the gas-phase protolysis SiCl(CH3)3 + PH3 → CH3SiCl(CH3)PH2 + CH4 was studied in ωB97M-V//ωB97X-D3(BJ), where its enthalpy change of the reaction at 298 K equals -11.6 kJ mol⁻¹, its free enthalpy of reaction Δ_rG at 100 °C and 1 bar equals -11.1 kJ mol⁻¹, its free enthalpy of reaction Δ_rG at 200 °C and 1 bar equals -10.8 kJ mol⁻¹, its free enthalpy of reaction Δ_rG at 300 °C and 1 bar equals -10.6 kJ mol⁻¹ and its free enthalpy of reaction Δ_rG at 400 °C and 1 bar equals -10.3 kJ mol⁻¹. Within HSE, an Al–Fe defect pair (AlGa–FeGa) in beta-gallium sesquioxide (C2/m) (charge 0, spin 5/2, on the Ga site with 6 O at a mean 2.00 Å and the Ga site with 6 O at a mean 2.00 Å, about C1 symmetry, nucleus: Fe with 6 O at 1.96 to 2.14 Å, part of the defect and with the most spin) (remark: transition-metal guests' couplings missed their lab check; the orbital term is left out, and may be large) is found to have a ⁵⁷Fe isotropic HFC constant of -20.7 MHz and a ⁵⁷Fe dipolar hyperfine parameter A_dip (A∥ = A_iso + 2A_dip) of 0.09 MHz. Within r2SCAN + T-matrix, an interstitial F atom (F_{i}) in 3C-carborundum (charge +1) (remark: not checked against measurements; the defect's scattering is probably a little low; a charged defect's resonance can depend on the cell's size; rough, as an atom is too loosely held to be harmonic) is found to have a f_res,min from the phonon scattering phase shifts, sharp or broad resonance of 2.5 THz. A Mg–Cu defect pair (Mg_{Si}–Cu_{i}) in α-quartz silicon(IV) oxide (charge +2, spin 3/2, about C1 symmetry, nucleus: Mg with 4 O at 1.91 to 1.95 Å, part of the defect, 1.95 Å from the atom with the most spin) was studied in PBEsol on HSE06 geometries (remark: the sign means little, as η is near 1), where its ²⁵Mg quadrupolar coupling constant C_Q equals -6.71 MHz. A Ga atom (bonded to 5 O; 3.27 Å from the defect) at an O vacancy holding one H (charge -1; as H on metal; the missing O was bonded to 3 Ga; nearest metals Ga at 1.6 Å, Ga at 1.7 Å, Ga at 2.1 Å, Ga at 3.2 Å and Ga at 3.6 Å) in a-GaZnO (Ga:Zn = 5:1) was studied in LAK on r2SCAN geometries (remark: such values missed their lab check; a learned potential made the glass; metals trap two of the electrons), where its ⁷¹Ga quadrupole coupling C_Q (eQV_zz/h) equals -15.1 MHz. A P–vacancy defect pair (PN–VN) in gallium mononitride (charge +3, Cs symmetry, local vibrational mode: the 2nd highest of 3, in a phonon gap) was studied in HSE06 at r2SCAN's lattice (remark: its lab check passed, but had no case like this), where its harmonic wavenumber equals 426 cm-1. Co(acac)3 adsorbed on Si-terminated CoSi2(111) precovered with 4.0 CH3 per nm² (1.49 nm² cell, acac: acetylacetonate) was studied in optB88-vdW//rev-vdW-DF2 (remark: the same calculation in rev-vdW-DF2 missed its lab check on clean surfaces), where its binding energy to the surface (negative if bound) equals -1.07 eV. Within GGA-PBEsol, a supported 4-atom Rh cluster on hydroxylated m-HfO2(-111) bearing 2.3 terminal and 2.3 bridging OH groups per square nanometre (unreacted with the surface) (remark: the same calculation in r2SCAN+rVV10 missed its lab check; rests on an intact structure that is metastable against reacting with the surface; the flat form isn't level) is found to have an energy of the non-flat (heaped or upright) geometry referenced to the flat-lying geometry of -1.03 eV. Within HSE, an O–H defect pair (O_{As}–H_{i}) in gallium monoarsenide (charge +1, spin 1/2, about Cs symmetry, nucleus: Ga with 4 As at 2.45 Å, 3.93 Å from the atom with the most spin, mean of 2 alike) (remark: this charge is never the stable one) is found to have a local spin population from Voronoi analysis of 0.022 electrons, a s-orbital spin population in the atom's PAW sphere of 0.005 electrons, an integrated p spin density inside the atomic PAW sphere of 0.011 electrons and a d-orbital spin population in the atom's PAW sphere of 0.003 electrons. Within LDA, B1 CaO with 4 substitutional Mg on the Ca sublattice per 16-formula-unit supercell (one quasi-random cell, stress-free, space group Cm, pseudocubic axes a ≤ b ≤ c, single domain at 0 K and fixed strain) (remark: not checked against measurements; seems to include a switch that may be irreversible) is found to have a dielectric constant along c between fields of ±1 MV/cm of 44.8, an induced polarization at 1 MV/cm in the stiffer direction along the c axis of 1.97 μC/cm², a capacitive energy density on charging to 1 MV/cm along +c or −c, whichever is dielectrically stiffer of 0.91 J/cm³, a field-induced polarisation along c at 1 MV/cm, softer sense of 5.79 μC/cm² and a stored energy density at 1 MV/cm along c (softer field polarity) of 0.93 J/cm³. Within harmonic transition-state theory on optB88-vdW//rev-vdW-DF2, CH2CHCH(CH2)O* → CH2CHCHCH2* + O* on Ir(100) (remark: the same calculation in rev-vdW-DF2 missed its lab check on barriers) is found to have a log10(k_f/s⁻¹) at 200 °C of 7.4, a log10(k_f/s⁻¹) at 300 °C of 8.5, a log10(k_f/s⁻¹) at 400 °C of 9.3 and a log10 of the site-normalized backward rate constant in s⁻¹ at unit coverages, 300 °C of 1.8. CH3CH(CH3)OH* dissociation to CH3CH(CH3)O* + H* on N(CH3)2/Mo(110) with 4.5 N(CH3)2 species/nm² (1.12 nm² cell) was studied in harmonic transition-state theory on rev-vdW-DF2 (remark: this method missed its lab check on clean surfaces' barriers; the layer rearranges into a higher form than its reference, and a lower one may exist; any barrier to entering the layer is left out; may be too fast, as any rise to the separated fragments isn't counted), where its decadic logarithm of the reactive sticking coefficient at 300 °C in the absence of blocking by the layer equals -4.9. The ligand transfer O* + COCl2 → O-COCl* + Cl*, which hands Cl to a top Ti atom (originally bonded to 5 O) on uncovered (110) surface of TiO2 in the rutile structure (1.15 nm² cell) was studied in ωB97M-V//r2SCAN+rVV10 (remark: not checked against measurements; sensitive to the slab's thickness), where its activation energy from the adsorbed state equals 0.71 eV, its TS energy relative to separated reactants equals -0.21 eV, its barrier height for the reverse reaction equals 2.21 eV and its max_(i<j) (E_j − E_i) along the reaction path equals 0.71 eV. Within rev-vdW-DF2, the reaction Cu(dmap)2* → Cu(CH3N(CH3)CH2C(CH3)O)(dmap)* + H* on Al-terminated θ-CuAl2(001) (dmap: 1-dimethylamino-2-propoxide) (remark: this method missed its lab check; a bond is so stretched that an adsorbate may be little more than its pieces; the barrier may be too low, as DFT didn't follow the whole path; the barrier may be far too high, as the path may not begin at the reactant's lowest pose) is found to have a forward barrier E_a,fwd, referenced to the adsorbed reactant of 1.51 eV. Substitutional Rh on the Ga site (RhGa) in gallium(III) antimonide was studied in DD-RSH-CAM (remark: an unsure finite-size correction; a lower state may be missing), where its zero-phonon energy for electron capture at a centre of charge 0 equals 0.52 eV. Substitutional Re on the Mg site (ReMg) in magnesium monoxide (net spin 1 μB at charge 0 and 0 μB at charge -1) was studied in HSE (remark: such energies were too low in their lab check), where its vertical excitation energy from the defect level to the CBM, initial charge state -1 equals 2.21 eV and its vertical photoluminescence energy for hole capture at charge -1 equals 4.33 eV. A Ga atom (bonded to 5 O; 3.67 Å from the defect) at an O vacancy (charge +2; the missing O was bonded to 1 In and 2 Ga; nearest metals Ga at 2.5 Å, In at 2.7 Å, In at 3.4 Å, Ga at 3.6 Å and Ga at 3.7 Å) in amorphous In-Ga oxide (In:Ga = 1:5) was studied in HSE06 on r2SCAN geometries (remark: such values missed their lab check; a learned potential made the glass; includes a lasting rearrangement of the glass), where its ⁷¹Ga quadrupole coupling C_Q (eQV_zz/h) equals -17.6 MHz. Within RPBE, a single Cu atom adsorbed at the B step edge (triangular microfacet) of Pd(111) (remark: the same calculation in r2SCAN+rVV10 missed its lab check on metal adatoms; the slab's magnetism may be an artefact) is found to have an adatom adsorption energy at the lower step edge, referenced to the isolated atom (negative if bound) of -2.952 eV. Substitutional Sc on the Zn site (ScZn) in cubic Zn4SeS3 (P-43m) (an ordered alloy) was studied in HSE (remark: this charge state isn't settled), where its nearest-neighbor Sc-S distance (charge state +1) equals 2.43 Å, its Sc off-site displacement, q = +1 equals 0.04 Å, its nearest-neighbor Sc-S distance (charge state -1) equals 2.46 Å and its Sc off-site displacement, q = -1 equals 0.35 Å. Within r2SCAN+rVV10, the reaction ZrBr3* + F* + SiBr4(g) → ZrBr4* + SiFBr3(g) at a top Zr atom (originally bonded to 6 F; already out on the surface, 6.4 Å from its lattice site) on ZrO2(-111) (monoclinic, fluorinated surface, 18.0 F/nm²) (in a rebuilt form of the surface, 1.33 nm² cell) (remark: not checked against measurements; a state may be metastable; the surface has many rebuilt forms, and lower ones may exist; the surface is metastable, as it has a lower form) is found to have a ΔE_uptake of the ligand of -0.05 eV. Substitutional vanadium on the Si site in sinoite (disilicon dinitride oxide) (net spin 2 μB at charge -1 and 3 μB at charge -2) was studied in HSE (remark: such values missed their lab check), where its emission FWHM at 0 K for hole capture in charge state -2 equals 0.61 eV. An In atom (bonded to 6 O; 3.73 Å from the defect) at an O vacancy (charge +2; the missing O was bonded to 1 In, 1 Ga and 1 Zn; nearest metals In at 2.2 Å, Ga at 2.5 Å, Zn at 2.7 Å, Zn at 2.7 Å and In at 3.5 Å) in amorphous In-Ga-Zn-O (In:Ga:Zn = 3:2:1) was studied in HSE06 on r2SCAN geometries (remark: such values missed their lab check, which had only other elements; a learned potential made the glass; the sign means little, as η is near 1), where its indium-115 quadrupolar coupling C_Q equals 60 MHz. Within RPBE//r2SCAN+rVV10, the ligand transfer F* + SiCl2(CH3)2 → Cl* + SiFCl(CH3)2, which hands Cl to a top Hf atom (originally bonded to 6 F) on HfF4(-111) (1.78 nm² cell) (remark: r2SCAN+rVV10 missed its lab check on barriers; a more strongly bound state lies off this path) is found to have an overall activation energy with desorption included, taken as the largest climb from any state to a later one of 1.41 eV. Within LAK on r2SCAN geometries, an O atom (bonded to 1 In and 3 Zn; 3.42 Å from the defect) at an O vacancy (charge +2; the missing O was bonded to 4 Zn; nearest metals Zn at 2.3 Å, Zn at 2.4 Å, Zn at 2.4 Å, Zn at 3.3 Å and Zn at 3.4 Å) in InGaZnO4 (amorphous) (remark: such values missed their lab check; a learned potential made the glass) is found to have an oxygen-17 quadrupolar coupling C_Q of 3.51 MHz. Within ωB97M-V/SMD//B3LYP-D4, Si–Si scission by aqueous HF/H3O⁺ in Si(SiH3)2F-SiH3 (Si cluster model) (3 further explicit waters, etchant at 1 mol/L, its parts already together, associative path) (remark: this method missed its lab check; the change with temperature is unreliable) is found to have a ΔG‡ at 80 °C (maximum rise in G from the reactants or any prior minimum) of 137.0 kJ mol⁻¹ and a log10 of the per-bond transition state theory rate in s⁻¹ at 80 °C with 1 M preformed etchant complex of -7.4. ZnEt2 adsorbed on bare α-Al2O3(1-102) (coverage 0.82 per nm², intact) was studied in r2SCAN+rVV10, where its E_def,surf equals 0.29 eV, its adsorbate deformation energy equals 0.49 eV, its interaction energy of adsorbate and substrate frozen in their adsorbed geometries equals -2.46 eV and its dispersion component of the adsorption energy from the nonlocal correlation functional equals -0.56 eV. An O atom (bonded to 1 In and 2 Zn; 2.92 Å from the defect) at an O vacancy with one H 2.4 Å away (charge -1; as H on metal; the missing O was bonded to 2 In, 1 Ga and 1 Zn; the metals nearest to the vacant site are In at 1.7 Å, Ga at 1.9 Å, Zn at 2.3 Å, In at 2.6 Å and Zn at 3.4 Å) in amorphous In-Ga-Zn oxide (In:Ga:Zn = 1:3:6) was studied in r²SCAN (remark: such values missed their lab check; a learned potential made the glass; it may ionize in a larger cell; metals trap two of the electrons, and in HSE06 such forms are almost never as stable as charge +1), where its oxygen-17 quadrupolar coupling C_Q equals 5.26 MHz and its asymmetry parameter of the nuclear quadrupole interaction equals 0.36. Within r2SCAN+rVV10, the band of the bend of SiH bonded to two Ge and Si (2 modes per cell) at the reacting site after the step Si2H6(g) → Si2H5* + H* (at the two atoms of one dimer (bare Si and bare Si)) on bare Si0.25Ge0.75(001)-2×1 (2.5 nm² cell) (remark: not checked against measurements; the product may have lower forms) is found to have an IR band intensity per simulation cell (electric field along the surface normal) of 0.2 km/mol. SiH4* → SiH3* + H* on Si-terminated NbSi2(10-12) with 13.7 Si/nm² preadsorbed (1.53 nm² cell) was studied in rev-vdW-DF2 (remark: this method missed its lab check on clean surfaces' barriers; the layer has a lower arrangement that the search missed), where its forward barrier E_a,fwd, referenced to the adsorbed reactant equals 0.61 eV, its reverse barrier referenced to the products adsorbed separately equals 1.42 eV and its transition-state energy referenced to the vapour-phase reactant equals 0.32 eV. A Zn–H defect pair (Zn_{Al}–H_{i}) in aluminium nitride (net spin 0 μB at charge 0 and 1 μB at charge -1, in a metastable form at charge 0) was studied in r²SCAN (remark: one charge is never the lowest (negative U); one vibration describes it poorly; from an extrapolated curve; such values missed their lab check), where its dimensionless Huang–Rhys coupling constant S for the defect relaxing in charge state -1 from its charge 0 geometry equals 99. A neutral In atom on Ga's site in bare GaAs(110) with an in-plane strain of −3.0% (1.27 nm² cell) was studied in r2SCAN+rVV10 (remark: this method missed its lab check), where its E(top layer) − E(layer 6) equals -0.28 eV, its segregation energy, 6th atomic layer → 2nd atomic layer (negative = favourable) equals -0.18 eV, its E(layer 3) − E(layer 6) equals -0.01 eV and its fourth-layer segregation energy, referenced to the sixth layer, negative if favourable equals -0.01 eV. wurtzite ZnO with Na on 8.33% of the cation sites and compensating vacancies on 4.17% of the O sites (stress-free, one quasi-random Zn44Na4O46 cell) was studied in r2SCAN+rVV10 (remark: not checked against measurements), where its unit-cell edge length a equals 3.256 Å and its c-axis lattice parameter equals 5.237 Å.